Calculated properties

[r2SCAN meta-GGA] Sc4RhAu2Ag (R-3m), (11-20) surface, 9.4 Å film: work function Φ = 3.51 eV
[optPBE-vdW] MAX-phase GaNb2C, (11-20) facet, film 4.7 angstroms in thickness: D(E) averaged from about 0.2 eV below to about 0.2 eV above EF = 0.513 states/eV per atom
[DFT (PBEsol)] cubic Ir3V (No. 221), Fe incorporated on the vanadium sublattice (Fe_{V}), 1/8 substitution: substitution energy = 1.68 eV
[PET-MAD-S 1.6 (machine-learned potential)] monoclinic Pt3YP (No. 6), Se incorporated on the P sublattice (Se_{P}), 1/6 substitution: substitution energy = 1.75 eV